{"compound": "ZB GaN containing 25% calcium and 25% hafnium (cation basis)", "system": "cell and ions relaxed to zero stress, single Ga₂₄Ca₁₂Hf₁₂N₄₈ SQS cell", "method": "HSE06 on r²SCAN+rVV10 geometries", "remark": "not checked against measurements", "highest filled level relative to the wurtzite phase's (aligned at the anions) [eV]": -0.04, "lowest empty level relative to the wurtzite phase's (aligned at the anions) [eV]": -0.27}
{"compound": "vacant O site near the boundary between non-crystalline HfO₂ and non-crystalline InGaZnO₄", "system": "distance to interface 2 = 5.2 Å, in a-InGaZnO₄, nearest neighbors 1 × Ga, 2 × In", "method": "TASK", "remark": "one site in one model; one charge is only metastable; the glass itself may hold the carrier; includes a wider rearrangement of the stack; not converged with the cell's size; a lower structure may be missing; the same calculation in HSE06 missed its lab check", "transition level above valence band of amorphous InGaZnO4 (+2/+1) [eV]": 2.85}
{"compound": "dissociation of adsorbed BH₂I into adsorbed BHI and H on Mo(321)", "method": "harmonic transition-state theory on RPBE//rev-vdW-DF2", "log10 of the forward rate constant in s⁻¹ (200 °C)": 7.2, "log10 of the forward rate constant in s⁻¹ (300 °C)": 8.3, "log10 of the forward rate constant in s⁻¹ (400 °C)": 9.0, "log10 of the backward rate constant in s⁻¹ (300 °C, per site at unit coverages)": 8.2, "log10 of the reaction probability per collision from the gas (300 °C)": 0.0}
{"compound": "polar orthorhombic (Pca21) Hf0.5Zr0.5O2 with Ti on 6.25% of the cation sites", "system": "(001) film at +1% biaxial strain, one quasi-random Hf15Zr15Ti2O64 cell, uniform polarization reversal with the polar and spacer layers swapping roles", "method": "HSE06 on r²SCAN+rVV10 geometries", "calculated band gap (at the transition state) [eV]": 4.4}
{"compound": "β-Si3N4(0001) with 6.0 NH2 and 6.0 NH per nm²", "system": "band of the wag of NH2 bonded to Hf and Si (mixed with the Si-N stretch of NH2 bonded to Hf and Si; the lower in wavenumber of 2 such; one mode per cell) at the reacting site after the step N-H* + Hf(OMe)4 → N-Hf(OMe)3* + MeOH, 1.5 nm² cell", "method": "rev-vdW-DF2", "remark": "not checked against measurements; the product may have lower forms", "infrared intensity (per cell, field normal to the surface) [km/mol]": 2.6}
{"compound": "gaseous Ga(CH2Ph)Cl2⁻", "system": "doublet, anion of: (benzyl)dichlorogallium", "method": "ωB97X-D3(BJ)", "zero-point energy [eV]": 3.276}
{"compound": "solute Ti atom at the [11̄0] symmetric tilt CSL boundary Σ27(115) in fcc Cu", "system": "1 solute atom per 1.00 nm²", "method": "r2SCAN", "remark": "not checked against measurements", "free-surface segregation energy from a substitutional site in bulk Cu (negative if bound) (solute at its most stable site on either fracture surface) [eV]": -0.16}
{"compound": "Ge(100)-(2×1):H with one H per dimer atom", "system": "etch step (*Ge)2GeF2 + H2O(g) → (*Ge)GeF2(OH) + *GeH (H2O breaking the Ge-Ge back bond; once the site has reacted with 1 HF), in-plane cell area of 1.28 nm²", "method": "r²SCAN+rVV10", "remark": "its k-points omit Γ, so the gap may be too wide", "highest occupied level of the slab (before the step, relative to vacuum) [eV]": -5.26, "lowest unoccupied level of the slab (before the step, relative to vacuum) [eV]": -3.79}
{"compound": "amorphous GaZnO_x (Ga/Zn = 1/5)", "system": "Ga atom (neighbours O at 1.81, 1.84 and 1.91 Å; H at 1.59 Å; nearest metal Zn at 2.87 Å; 1.59 Å from the defect) at an O vacancy holding two H (charge 0; as two H on metals; the missing O was bonded to 2 Ga and 1 Zn; nearest metals Ga at 1.7 Å, Zn at 1.9 Å, Ga at 2.9 Å, Zn at 3.4 Å and Zn at 3.6 Å)", "method": "HSE06 ΔSCF on r²SCAN geometries", "remark": "not checked against measurements; a learned potential made the glass; includes a lasting rearrangement of the glass", "core-level Ga 2p binding-energy shift (relative to its element's mean in the defect-free film) [eV]": 0.13}
{"compound": "SiBrCl* on Si-terminated Mo₃Si(110)", "method": "rev-vdW-DF2", "shortest bond from adsorbate Si to surface Si [Å]": 2.37, "shortest bond from adsorbate Si to surface Mo [Å]": 2.46, "shortest bond from adsorbate Br to surface Mo [Å]": 2.81, "Cl-Si bond length within the adsorbate [Å]": 2.08, "Si-Br bond length within the adsorbate [Å]": 2.39}
{"compound": "N on O's site in amorphous In-Ga-Zn oxide (In:Ga:Zn = 3:2:1)", "system": "at an O site originally bonded to Zn at 2.01 Å, In at 2.04 Å, In at 2.10 Å, Fermi level at the conduction band minimum, against ½N2 and ½O2", "method": "HISS", "remark": "a learned potential made the glass; not checked against measurements, and a related check on crystals missed; one site in one model", "formation energy (charge +1) [eV]": 5.77, "formation energy (charge -1) [eV]": 3.34}
{"compound": "aqueous cleavage of the In-O bond of In(OH)2(H2O)-OGa(OH)2(H2O) (a cluster model of an oxide of In, Ga, Zn or Sn, such as IGZO or ITO) by HF with H3O⁺", "system": "3 extra explicit H2O, [preassociated etchant] = 1 M, via initial coordination of the entering group to the metal", "method": "ωB97M-V/C-PCM//B3LYP-D4", "remark": "this method missed its lab check; the metal has fewer neighbors than in many solids, so may react far more easily than its film; the metal may hold too few waters; ωB97M-V's barriers on metals are below measured ones; forms with a further bridge, which can be much lower, were left out", "Gibbs energy barrier at 25 °C (largest rise from the reactants or any minimum reached first) [kJ/mol]": 64.2, "log10 of the Eyring rate per bond in s⁻¹ (25 °C, 1 mol/L of preassociated etchant)": 1.6}
{"compound": "a 6-atom Nb cluster on monolayer MoS2", "system": "lowest heaped or upright form", "method": "r²SCAN+rVV10", "shortest Nb-Nb distance within the cluster [Å]": 2.29, "shortest distance to a surface S atom [Å]": 2.30, "net Bader charge on the cluster [e]": 3.08, "net Hirshfeld spin moment on the cluster [μB]": 1.6, "adhesion energy against the free cluster frozen in this shape (positive if bound) [eV]": 8.74}
{"compound": "MgCuSn", "space_group": "F-43m", "method": "RPBE + Boltzmann transport with electron-phonon scattering", "remark": "the same calculation in r2SCAN missed its lab check", "phonon-limited resistivity at 295 K [μΩ cm]": 6.73, "electron mean free path at 295 K, as ρλ over the phonon-limited resistivity [nm]": 16.7}
{"compound": "free-standing ZrO₂ slab (parent phase: polar orthorhombic Pca21, orientation: (101), cation layers: 8)", "system": "polar axis ∥ c, 1×2 cell (74 Å²), OH⁻ adsorption on the (+) face and H⁺ adsorption on the (−) face, 3 each per cell", "method": "r²SCAN+rVV10", "remark": "not checked against measurements", "mean cation Bader charge in cation layer 7 (counted from the polarization's positive face) [e]": 2.67, "mean cation Bader charge in cation layer 8 (counted from the polarization's positive face) [e]": 2.61}
{"compound": "amorphous InGaO_x (In/Ga = 1/2)", "system": "Ga atom (bonded to 5 O; 3.49 Å from the defect) at an O vacancy (charge 0; the missing O was bonded to 1 In and 2 Ga; nearest metals Ga at 1.6 Å, Ga at 1.7 Å, In at 2.2 Å, In at 3.3 Å and Ga at 3.5 Å)", "method": "HSE06 on r²SCAN geometries", "remark": "such values missed their lab check; a learned potential made the glass", "quadrupole coupling C_Q of ⁷¹Ga [MHz]": -10.3}